LiYbGa in P-6m2, hexagonal by DFT (PBEsol) -> formation energy -0.29 eV per atom
SrCdYTaO6 in F-43m, cubic by HSE06 hybrid DFT -> formation energy -2.51 eV per atom
Sc2FeTl4Sn2 in I4/mmm by MACE-MPA-0 (machine-learned potential) -> formation energy 0.01 eV per atom
YNbSe4 in I41/a, tetragonal by MACE-MPA-0+D3(BJ) (machine-learned potential) -> formation energy -0.99 eV per atom
Ni4CoAl5 in P4/mmm by DFT (PBEsol) -> formation energy -0.67 eV per atom
bismuth indate (BiInO3) in Pcca, orthorhombic by r2SCAN meta-GGA -> formation energy -1.53 eV per atom
bixbyite nickel(III) oxide by OFR2 -> formation energy -0.95 eV per atom [lab value: Ni2O3 (phase not stated): formation enthalpy = -1.015 eV/atom]
TiTaRu2Si4 in P4mm, tetragonal by AM05 (remark: doubtful: it includes the strain energy of another functional's geometry) -> formation energy -0.48 eV per atom
InSnS in R-3m, rhombohedral by r2SCAN+D3(BJ) -> formation energy -0.38 eV per atom
Cu2ZnGa2S5 in Cm, monoclinic by DFT (PBEsol) -> formation energy -0.64 eV per atom
Cs4Mg2SnSi in Amm2, orthorhombic by r2SCAN meta-GGA -> formation energy -0.13 eV per atom
Fe2IrB3 in R32 by RPA@r2SCAN -> formation energy -0.10 eV per atom
Au5Zn4Ge in P4/mmm by HSE06 hybrid DFT (remark: doubtful: it includes the strain energy of another functional's geometry) -> formation energy -0.15 eV per atom
HfSi3C4 in P-43m, cubic, Imm2 chemical order, 50% hetero-pairs by r2SCAN+rVV10 -> formation energy -0.16 eV per atom
magnesium hexafluorogermanate (MgGeF6) in P-31c, trigonal by DFT-LDA (remark: doubtful: it includes the strain energy of another functional's geometry) -> formation energy -3.22 eV per atom
CuIn2SbSe2 in I-4m2 by r2SCAN+SOC -> formation energy -0.40 eV per atom
Zn4O3Se in I-42m, tetragonal by MACE-MPA-0 (machine-learned potential) -> formation energy -1.26 eV per atom
MgNi2O5 in Cmcm, orthorhombic, FM ordering by r2SCAN meta-GGA -> formation energy -1.25 eV per atom
In5Al3N4As4 in R3m by DFT (PBEsol) -> formation energy -0.09 eV per atom
LaCoGe in P4/nmm, spins ferromagnetic by DFT (PBEsol) -> formation energy -0.64 eV per atom
SrLi2Ni in Cmcm by DFT (PBEsol) -> formation energy 0.09 eV per atom
Ga3Al5N7P in P3m1, trigonal by DFT-LDA (remark: doubtful: it includes the strain energy of another functional's geometry) -> formation energy -1.08 eV per atom
LaPd3Ni2 in P6/mmm, hexagonal by MACE-MPA-0 (machine-learned potential) -> formation energy -0.44 eV per atom
Rh4Ni3 in Cm, monoclinic by SevenNet-0 (machine-learned potential) -> formation energy 0.05 eV per atom
C12H8Br2AuN4 in P-1, triclinic by DFT-LDA (remark: doubtful: it includes the strain energy of another functional's geometry) -> formation energy 0.02 eV per atom
CeFeGa2 in Cmcm, orthorhombic by PET-OMat-S (machine-learned potential) -> formation energy -0.36 eV per atom
Zn2Ge2Sb3P in C2, monoclinic by rSCAN (remark: doubtful: it includes the strain energy of another functional's geometry) -> formation energy -0.08 eV per atom
FeCo3Pd4Ni6 in Pm, monoclinic by SevenNet-l3i5 (machine-learned potential) -> formation energy 0.10 eV per atom
sodium uranate(V) (NaUO3) in Pm-3m, cubic by HSE06 hybrid DFT -> formation energy -3.07 eV per atom [lab value: NaUO3 (Pnma): formation enthalpy = -1497.6 kJ/mol, or -3.1043 eV/atom (298.15 K, solution calorimetry)]
YPd2Zn in P63/mmc, hexagonal by PET-OMAD-S (machine-learned potential) -> formation energy -0.80 eV per atom
TiPt2Al4 in R-3m by DFT (PBEsol) -> formation energy -0.86 eV per atom
RbAuF6 in R-3m, rhombohedral by r2SCAN meta-GGA (remark: doubtful: two programs disagree under PBEsol) -> formation energy -1.69 eV per atom